formula, space group, system, theory, remark, result, experimental value
wurtzite aluminium nitride, -, "titanium at the aluminum position (TiAl), charge 0, spin 1/2, about Cs symmetry, nucleus: Al with 4 N at 1.88 to 1.90 Å, 3.16 Å from the atom with the most spin, mean of 2 alike", r2SCAN on HSE06 geometries, -, ²⁷Al nuclear quadrupole coupling constant (NQCC) 2.13 MHz; ∫(ρ↑ − ρ↓) dV over the atom's Voronoi cell 0.007 electrons, -
"pyridine adsorbed on Ge(111), with one Cl on each top Ge atom", -, "undissociated, 0.80 molecules/nm²", rev-vdW-DF2//r2SCAN+rVV10, not checked against measurements, ΔE_ads (negative means binding) -0.29 eV, -
"SnO2(110) (rutile, P4_2/mnm, clean surface)", -, "etch step *OH + *OH → *O + H2O(g) (H2O forming from OH and a neighbouring OH; once the site has reacted with 2 HCl), lateral cell size: 1.29 nm²", r2SCAN+rVV10, sensitive to the slab's thickness, "O-H distance at the transition state (a bond that the reaction forms) 1.25 Å; scissile O–H bond length in the transition structure 1.26 Å; transition-state O-Sn bond length, shorter of the two bonds broken 2.12 Å; O-Sn distance at the TS (longer of the two bonds cleaved) 3.28 Å; lower limit for the imaginary reaction-coordinate frequency of the activated complex 1305 cm-1", -
an extra Mg atom in borophosphosilicate glass with three B and two P to 14 Si, -, "charge 0, mean over cells' lowest sites", HSE06 on r2SCAN geometries, not checked against measurements; the glass is a bond-switching model, dissolution energy with respect to a free Mg atom -2.99 eV, -
clean silver (111) surface, -, "ordered monolayer of the sulfonic acid C4H10O3S (R-SO3H → RSO3* + ½ H2, R = butyl), packing density 4.63 molecules/nm², 1 per supercell", rev-vdW-DF2, this kind of calculation missed its lab check; such tilts were far too large, chain tilt with respect to the substrate normal 41 deg, -
tungsten silicide, "I4/mmm, no. 139", "vacancy-assisted rhodium migration, on the Si sublattice, in a pair with one Si vacancy", r2SCAN, -, QTAIM charge of Rh in the ground-state configuration -0.55 e; Rh magnetic moment in the lowest-energy configuration 0 μ_B; relaxation volume in the lowest-energy state 0.7 Å^3; minimum Rh-W distance in the ground state 2.51 Å; minimum Rh-Si distance in the ground state 2.53 Å, -
amorphous indium gallium zinc oxide with an atomic ratio of In:Ga:Zn = 3:2:1, -, "Ga atom (with a share of the trapped electrons; neighbours O at 1.84, 1.91 and 1.96 Å; nearest metal Ga at 2.54 Å; 3.81 Å from the defect) at an O vacancy holding one H (charge -1; as H on metal; the missing O was bonded to 2 In and 2 Ga; nearest metals Ga at 1.7 Å, Ga at 1.9 Å, In at 2.9 Å, In at 3.4 Å and In at 3.4 Å)", LAK on r2SCAN geometries, "such values missed their lab check; a learned potential made the glass; it may ionize in a larger cell; metals trap two of the electrons, and in HSE06 such forms are almost never as stable as charge +1; includes a lasting rearrangement of the glass", ⁷¹Ga QCC (C_Q) 15.6 MHz; electric-field-gradient (EFG) asymmetry η 0.63, -
hafnium zirconate, "Pc, no. 7", "complex of tantalum at the hafnium position and yttrium at the zirconium position (TaHf–YZr), polar orthorhombic phase, Hf and Zr in alternate (001) planes, charge +1, spin 1/2, about C1 symmetry, nucleus: Hf with 7 O at 2.05 to 2.21 Å, 2.16 Å from the atom with the most spin", PBEsol on HSE06 geometries, "a lower, rearranged state exists; the isotropic part lacks core polarization", ¹⁷⁷Hf Fermi contact hyperfine interaction -15.2 MHz; axial part (A∥ − A_iso)/2 of the ¹⁷⁷Hf hyperfine tensor 0.40 MHz, -
clean In0.5Ga0.5As(110) surface, -, "reacted SF6 (split into F3S (with no bond to the surface), F (on In), F (on As) and F (on Ga)), coverage 0.69 × 10¹⁴ cm⁻²", r2SCAN on r2SCAN+rVV10 geometries, the alloy is an ordered stand-in; other products may be lower, vacuum-level shift upon adsorption (vs. the adsorbate-free surface) -0.01 eV, -
zinc-blende cadmium(II) telluride, -, "tin at the cadmium position (SnCd), most stable geometry for each charge state", DD-r2SCAN, not checked against measurements, (+2/+1) charge transition level above the VBM 0.74 eV; ∂(ε(+2/+1) − E_VBM)/∂P -3 meV/GPa; pressure coefficient of E_C − ε(+2/+1) 87 meV/GPa, "CdTe (F-43m): defect level above the valence band 0.8 eV (for Sn, deep donor, Sn2+/3+ level)"
antimony tritelluride, -, "primary Sb recoil, tetradymite structure, PKA bonded to 6 Te, 140-atom supercell at 0 K, r2SCAN+rVV10 lattice, recoil about 3° off a bond axis, pointing away from that neighbour, 3° from the nearest bond direction, 127° from the c axis, impact parameter 0.2 Å with the Te atom 3.2 Å ahead", r2SCAN molecular dynamics, -, highest kinetic energy reached by any atom except the primary knock-on atom after a recoil of 22.6 eV 16.9 eV; highest kinetic energy reached by any atom except the primary knock-on atom after a recoil of 24.8 eV 18.8 eV, -
"surface reaction RhF6* → RhF5* + F* over MnP-structured RhSi(011), Si-terminated, axes b < a < c, with a preadsorbed Rh density of 20.2 per nm²", -, periodic surface cell of 1.58 square nanometres, r2SCAN+rVV10//rev-vdW-DF2, the same calculation in rev-vdW-DF2 missed its lab check on clean surfaces' barriers; an adsorbed state may be short-lived, activation energy from the adsorbed reactant 0.27 eV, -
the gas-phase ligand exchange Sc(acac)3 + AlH3 → ScH(acac)2 + AlH2(acac), -, acac: acetylacetonate, ωB97M-V//ωB97X-D3(BJ), not checked against measurements, molar reaction enthalpy Δ_rH at T = 298 K -9.6 kJ mol⁻¹; Gibbs free energy of the products relative to the reactants at 100 °C and 1 bar -19.4 kJ mol⁻¹; Gibbs free energy of the products relative to the reactants at 200 °C and 1 bar -22.7 kJ mol⁻¹; Gibbs free energy of the products relative to the reactants at 300 °C and 1 bar -26.0 kJ mol⁻¹; Gibbs free energy of the products relative to the reactants at 400 °C and 1 bar -29.4 kJ mol⁻¹, -
amorphous In-Ga oxide (In:Ga = 1:2), -, "O atom (neighbours Ga at 1.86 Å (which has 4 O), Ga at 1.90 Å (5 O), In at 2.07 Å (5 O); 3.8 Å from the defect) at an O vacancy (charge 0; the missing O was bonded to 1 In and 2 Ga; nearest metals Ga at 1.7 Å, In at 1.8 Å, Ga at 2.4 Å, Ga at 3.4 Å and Ga at 3.4 Å)", LAK with a full core hole on r2SCAN geometries, such values missed their lab check; a learned potential made the glass; it may ionize in a larger cell, defect-induced shift of the same atom's O K-edge onset 0.34 eV; change in oxygen K-edge X-ray absorption centroid energy from that of the same atom without the defect -0.19 eV, -
clean MgO(100) surface, -, "surface O atom (bonded to 4 Mg, and to Si of the adsorbate; 0.6 Å above the adsorbate-free surface's top heavy atom) beside intact adsorbed SiHCl3, coverage 0.71 × 10¹⁴ cm⁻²", r2SCAN on r2SCAN+rVV10 geometries, a bond of the surface opens, "Bader charge on O in the ground state -1.68 e; net Bader charge of the core-ionized oxygen atom, core-hole charge included -0.98 e", -
reaction O2* → 2 O* on Si-terminated HfSi(210) (axes b < c < a), -, -, harmonic transition-state theory on rev-vdW-DF2, this method missed its lab check on barriers; it probably has a faster way to split; the saddle is mainly another motion than the bond's breaking, "log10(k_f/s⁻¹) at 200 °C 11.9; log10(k_f/s⁻¹) at 300 °C 12.0; log10(k_f/s⁻¹) at 400 °C 12.1; log10 of the reverse rate constant in s⁻¹ at 300 °C, per site at unit coverages -35.5; log10 of the reaction probability per gas-surface collision at 300 °C 0.0", -
hydroxylated α-Al2O3(0001) surface (15.3 bridging OH nm⁻²), -, "reaction O-H* + Ni(acac)2 → O-Ni(acac)* + Hacac (first ligand exchange), 1.37 nm² simulation cell", ωB97M-V//r2SCAN+rVV10, r2SCAN+rVV10 missed its lab check on barriers; a spin crossing wasn't calculated, "transition state energy with respect to the isolated reactants -1.04 eV; E_a,rev (from adsorbed products) 0.31 eV", -
diamond (carbon), -, "complex of substitutional magnesium and substitutional tin (MgC–SnC), charge -1, spin 1/2, about C1 symmetry, nucleus: Mg with 9 C at 1.82 to 2.07 Å and 1 Sn at 2.30 Å, part of the defect, 1.82 Å from the atom with the most spin", r2SCAN on HSE06 geometries, "the sign means little, as η is near 1", ²⁵Mg NQCC -11.1 MHz, -
gaseous Ti(OEt)3, -, name: triethoxotitanium, binary-encounter-Bethe (BEB) theory on G0W0 levels//ωB97X-D3(BJ), not checked against measurements, electron-impact TICS at 50 eV 25.5 Å²; electron-impact TICS at 70 eV 27.3 Å²; electron-impact TICS at 100 eV 27.0 Å²; electron-impact TICS at 200 eV 22.0 Å²; electron-impact TICS at 500 eV 13.1 Å²; electron-impact TICS at 1000 eV 8.03 Å², -
a-InZnO (In:Zn = 2:1), -, "H atom (neighbours In at 1.81 Å (which has 5 O), In at 1.82 Å (5 O); nearest O at 2.50 and 2.59 Å) at interstitial H (charge -1; as H on metal; nearest metals In at 1.8 Å, In at 1.8 Å, In at 3.2 Å, In at 3.5 Å and In at 3.6 Å)", r2SCAN, "such values missed their lab check, which had only other elements; a learned potential made the glass; usually not the lowest form at this charge; includes a lasting rearrangement of the glass", ²H QCC (C_Q) 0.080 MHz; electric-field-gradient (EFG) asymmetry η 0.18, -
gas-phase protolysis Co(acac)2 + H2O2 → Co(acac)(OOH) + Hacac, -, "Hacac: acetylacetone (enol), acac: acetylacetonate", r2SCAN-D4//ωB97X-D3(BJ), the same calculation in ωB97M-V missed its lab check on transition metals' reaction enthalpies, molar reaction enthalpy Δ_rH at T = 298 K 87.7 kJ mol⁻¹, -
a-GaZnO (Ga:Zn = 5:1), -, "Ga atom (bonded to 4 O; 3.80 Å from the defect) at an O vacancy holding one H (charge -1; as H on metal; the missing O was bonded to 2 Ga and 1 Zn; nearest metals Ga at 1.4 Å, Ga at 1.8 Å, Zn at 2.8 Å, Ga at 3.2 Å and Ga at 3.3 Å)", r2SCAN, such values missed their lab check; a learned potential made the glass; metals trap two of the electrons, ⁷¹Ga QCC (C_Q) 19.2 MHz; electric-field-gradient (EFG) asymmetry η 0.57, -
a-GaZnO (Ga:Zn = 1:5), -, "Zn atom (bonded to 4 O at 1.94 to 2.01 Å) (the higher in coupling of 2 such), defect-free, melt-quenched sample 5", HSE06 on r2SCAN geometries, such values missed their lab check; a learned potential made the glass, ⁶⁷Zn quadrupolar coupling constant C_Q 16.9 MHz, -
amorphous Ta2O5 with 4.7 OH per nm², -, "Zr atom (in C4H14N2OZr; bonded to O and 2 N, and to 3 O of the surface) of the adsorbed product of the step O-Zr(NMe2)3* + H2O → O-Zr(NMe2)2(OH)* + HNMe2 (earlier: Zr(NMe2)4 binds at O-H and loses NMe2 as HNMe2), coverage 0.79 per nm²", HSE06 ΔSCF on r2SCAN+rVV10 geometries, "not checked against measurements; one small patch, and a learned potential made the glass; the surface is metastable, as it has a lower form; one NMe2 had taken a further hydrogen beforehand, which the equation doesn't show; the product may have lower forms; less sure for a transition metal in a compound", CLS of Zr 3d5/2 relative to Zr coordinated to 4 N in Zr(NMe2)4 vapour 1.31 eV, -